We ran DFT-PBEsol on randomly placed Hf atoms on Al sites in CuAl2 in I4/mcm (2.9 per 100 lattice sites, or 4% of the Al sites) (remark: many defects may have changed form on relaxing) and found that its Fermi-level DOS per atom is 0.34 states/(eV atom). When a free-standing 0.65 nm thick (11-20) film of MoP in P6̄m2 (4-atomic-layer slab, ordered Cl adsorption on the top side at a coverage of 5.6 × 10¹⁴ atoms/cm²) is calculated with PBEsol + non-self-consistent spin-orbit coupling on rescaled r²SCAN geometries (remark: functionals differ widely on its moments), the Fermi-level DOS normalized per conductor atom is 0.861 states/(eV atom).